## YbIr [Pm-3m], (110) surface, 9.3 Å film
r2SCAN meta-GGA results
work function: 3.51 eV

## Hf2Fe3Sn [P63/mmc], neutral Sn-on-Hf antisite, 36-atom cell
GGA-PBEsol results
density of states within about 0.4 eV of the Fermi level: 0.687 states/eV per atom
spin polarisation near the Fermi level: -13.11 %
net spin moment of the cell: 24.98 μB
largest spin moment on one atom: 1.669 μB

## ScRhCu2 [I4/mmm]
r2SCAN meta-GGA results
formation energy: -0.47 eV/atom

## PtAuAg2 [Pmm2]
MACE-MPA-0 (machine-learned potential) results
volume: 17.2 Å³/atom

## MgZn2Se2Te [Imm2], Bi-on-Mg substitution (Bi_Mg), substituted fraction x = 1/5
EV93 results
remark: doubtful
theoretical widest gap near the Fermi level: 0.944 eV

## K2HfH6 [P-62m], (10-10) surface, 21.7 Å film
HSE06 hybrid DFT results
theoretical smallest direct gap: 4.014 eV

## TiS2I2 [P-1], 2D form, 1L
HISS results
ionization energy: 6.70 eV

## MnGaSn [I4/mmm], (001) slab, 6.1 Å slab
GGA-PBEsol results
work function: 4.66 eV